Calculated properties

According to DFT (PBEsol), ordered SnAs0.25P0.75 [Pm-3m, #221] has a formation energy referenced to the Fm-3m phases of SnP and SnAs of 11.35 meV per atom.